Computed values

- tetragonal Pd<sub>2</sub>CaLi<sub>2</sub> (I4/mmm, #139), wavelength: 633, thickness: 10: DFT (PBEsol) CIELAB chroma 9, total solar absorptance of a smooth, flat surface 39 %, VLT of a 10 nm film 39 %, width of the photon-energy range with indefinite permittivity 0.09 eV
- NaSnTa2S4 (R-3m), wavelength: 633, thickness: 10: r2SCAN meta-GGA CIELAB chroma 4, total solar absorptance of a smooth, flat surface 61 %, VLT of a 10 nm film 43 %, width of the photon-energy range with indefinite permittivity 0.15 eV
- trigonal ScY<sub>4</sub>Si<sub>3</sub> (P-31m, #162), wavelength: 633, thickness: 10: r2SCAN meta-GGA CIELAB chroma 1, total solar absorptance of a smooth, flat surface 52 %, luminous transmittance in daylight (10 nm film) 27 %, width of the photon-energy range with indefinite permittivity 0.00 eV, variation of reflectance R with polarisation at 633 nm 0 points
- orthorhombic Zr<sub>2</sub>CsTe<sub>6</sub> (Immm, #71), wavelength: 633, thickness: 10: r2SCAN meta-GGA CIELAB chroma 2, total solar absorptance of a smooth, flat surface 60 %, VLT of a 10 nm film 54 %, width of the photon-energy range with indefinite permittivity 1.16 eV
- CaIn2Sn (P4/mmm), wavelength: 532, thickness: 10: DFT (PBEsol) CIELAB chroma 1, total solar absorptance of a smooth, flat surface 19 %, luminous transmittance in daylight (10 nm film) 23 %, width of the photon-energy range with indefinite permittivity 0.00 eV, variation of reflectance R with polarisation at 532 nm 3 points
- Y2MgTe2 (P4/nmm), wavelength: 633, thickness: 10: DFT (PBEsol) CIELAB chroma 13, total solar absorptance of a smooth, flat surface 48 %, luminous transmittance in daylight (10 nm film) 39 %, width of the photon-energy range with indefinite permittivity 0.33 eV, variation of reflectance R with polarisation at 633 nm 2 points
- orthorhombic PdNb<sub>2</sub> (Fmmm, #69), wavelength: 633, thickness: 10: DFT (PBEsol) CIELAB chroma 5, total solar absorptance of a smooth, flat surface 33 %, luminous transmittance in daylight (10 nm film) 15 %, width of the photon-energy range with indefinite permittivity 0.00 eV, variation of reflectance R with polarisation at 633 nm 6 points, mean absorption cross section per unit volume of a small sphere in water at wavelengths from 400 to 700 nm 11.6 μm² per μm³
- rhombohedral Nb<sub>4</sub>C<sub>2</sub>PCl<sub>2</sub> (R3m, #160), wavelength: 633, thickness: 10: r2SCAN+rVV10 CIELAB chroma 12, total solar absorptance of a smooth, flat surface 47 %, VLT of a 10 nm film 33 %, width of the photon-energy range with indefinite permittivity 0.13 eV